C_Si at the coincidence-site interface between C54 TiSi₂(001) and bcc-Ta(110), substituting for Si 1.6 Å from the interface plane, one solute atom per 1.18 nm², matched at 6:15 surface cells, rotated by 10.7°, Ta strained by 1.6% and 0.2%, with a the shortest axis and c the longest by r2SCAN meta-GGA (remark: not checked against measurements; an idealized interface, with no sites tried inside the Ta; a lower, rearranged form isn't counted) => segregation energy from its most stable form, off the lattice sites beside an empty Si site, in bulk TiSi2 (negative if bound) -1.98 eV